First-principles data

Formula	Space group	System	Method	Remark	Result
brannerite-type MnV2O6	C2/m	-	derived from the RPA on the spins' coupling (on r²SCAN+U's orbitals)	too small to rank the orders	absolute difference in energy between parallel spins and the best other order by the RPA 0.0 meV per magnetic atom
Hg3AsSe4I	P63mc, No. 186	-	r²SCAN+rVV10	-	energy of formation -0.3 eV/atom
chalcopyrite-ordered Ga2SbAs	-	-	r²SCAN+rVV10	-	bulk modulus 64 GPa
(103) Mn3AgAsTe2 surface	P4/nmm, No. 129	-	r²SCAN+rVV10	-	surface energy 0.6 J/m2
SiAs2Se7	P-1, No. 2	-	r²SCAN+rVV10	-	energy of formation -0.2 eV/atom
V2SiO4	Imma, No. 74	-	PBEsol+DMFT at 600 K, paramagnetic	-	largest instantaneous local moment along one axis by DMFT 3.00 μB; paramagnet's largest lasting local moment along one axis by DMFT 2.92 μB; gap of the paramagnet by DMFT 2.6 eV
HfOsTe	F-43m, No. 216	-	r²SCAN+rVV10	-	shear modulus 74 GPa; Young's modulus 193 GPa
SrNiC	Cmce, No. 64	-	DFT-r2SCAN	the magnetic order is undecided	largest atomic moment 0.11 μB; magnetisation 0.00 T; size of the spin polarisation at Fermi level 0.00 %; lead of parallel spins over the best other order 0.0 meV per magnetic atom
(001) NiPd2Zn surface	P4/mmm, No. 123	-	DFT-r2SCAN	-	surface energy 1.8 J/m2
CoNi3Be4	I4/mmm, No. 139	-	DFT-r2SCAN	-	energy of formation -0.4 eV/atom
ScFeRh2Al2	P4/mmm, No. 123	double counting: fixed, bands: r2scan, kelvin: 600	r²SCAN+DMFT at 600 K with a fixed double counting, paramagnetic	-	paramagnet's gap by DMFT 0.0 eV; mass enhancement by DMFT 1.39; electronic heat capacity coefficient γ by DMFT, per formula unit 7.4 mJ/(mol K²); paramagnet's largest lasting local moment along one axis by DMFT 0.42 μB; largest instantaneous local moment along one axis by DMFT 1.69 μB
Ti3S	Cmcm, No. 63	-	DFT-r2SCAN	-	net moment 0.0 μB/atom